Calculated properties

DFT (r2SCAN) predicts that orthorhombic AlAsSeZn in #25 has a total magnetic moment per atom of 0.0 μB per atom. perturbation theory (r2SCAN) gives rhombohedral AsS₃Tl₃ in #160 (temperature: 600, bands: hse06, carriers: electrons, doping: 19) an optical dielectric constant (AMSET input) of 9.0. phonons at Γ and the response to a field (r2SCAN+rVV10) predicts that monoclinic As₂SeTe₂ in #4 (temperature: 600, bands: hse06, carriers: electrons, doping: 19) has a static dielectric constant εs (AMSET input) of 16.7 and an effective POP energy of 12 meV. DFT (r2SCAN) predicts that rhombohedral AsSc₃Se in #160 (remark: the magnetic order is undecided) has a total magnetic moment per atom of 0.3 μB per atom. DFT (r2SCAN) predicts that Rb4Zn7Pb6Sb10 in R3c (temperature: 300) has a κL along the highest-κ direction at 300 K (r2SCAN, BTE) of 0.57 W/mK, a κL (avg., isotopically pure, 300 K, r2SCAN-BTE) of 0.55 W/mK, a r2SCAN BTE 4ph share of heat-carrying phonon scattering at T = 300 K of 15.0 %, a cutoff MFP giving half of the total lattice thermal conductivity at 300 K by the BTE with the r2SCAN meta-GGA of 37.3 nm, a r2SCAN phonon thermal conductivity in the a direction at 300 K from Boltzmann transport theory of 0.55 W/mK and a κL along b at 300 K (r2SCAN, phonon BTE) of 0.55 W/mK. r2SCANh gives monoclinic HfNO₃Ta in #4 a total magnetic moment per atom of 0.0 μB per atom. r2SCAN+rVV10 predicts that orthorhombic As₈Mg₃Zn₉ in #24 has a shear modulus G of 31 GPa and a Young modulus of 80 GPa. DFT (r2SCAN) gives cubic Cu₃LaO₄ in #223 a maximum on-site magnetic moment of 0.38 Bohr magnetons, a magnetisation μ0M of 0.00 T, an absolute spin polarisation at the Fermi level of 0.00 % and a ferromagnetic stabilization energy relative to the lowest competing magnetic order of -10 meV per magnetic atom.